Computed values

Ta2GaC MAX phase (P63/mmc), -2% biaxial strain in the (0001) plane | GAM | density of states within about 0.2 eV of the Fermi level 0.321 states/eV per atom | energy relative to the unstrained cell 15.15 meV/atom | mean in-plane stress, positive in tension -8.569 GPa
orthorhombic Hf$_4$Ru$_3$Co (Pmmm), +0.5% biaxial strain in the (001) plane | MS0 | density of states within about 0.2 eV of the Fermi level 0.380 states/eV per atom | spin polarisation near the Fermi level 43.33 % | largest spin moment on one atom 1.488 μB
orthorhombic TaMoIrRh (Pmmm), on the lattice of WMoIrRh | OFR2 | density of states within about 0.2 eV of the Fermi level 0.765 states/eV per atom
PdNi3Sn3 (Cm) | HSE06 | density of states within about 0.2 eV of the Fermi level 0.384 states/eV per atom
tetragonal Ta$_4$Mn (I4/m), on the lattice of Ta4Mo | v2-sregTM | density of states within about 0.2 eV of the Fermi level 0.905 states/eV per atom
tetragonal TaMnPd$_6$ (P4/mmm) | LDA | density of states within about 0.2 eV of the Fermi level 0.320 states/eV per atom | spin polarisation near the Fermi level 39.59 % | largest spin moment on one atom 3.819 μB
cubic Sb (Fm$\bar{3}$m) | LDA | density of states within about 0.2 eV of the Fermi level 0.686 states/eV per atom | mean Fermi velocity 14.05 10⁵ m/s
tetragonal Ru$_2$Al$_3$ (I4/mmm), -1.5% biaxial strain in the (001) plane, other dimensions held | PBEsol | density of states within about 0.2 eV of the Fermi level 0.277 states/eV per atom | energy relative to the unstrained cell 9.543 meV/atom | mean in-plane stress, positive in tension -7.619 GPa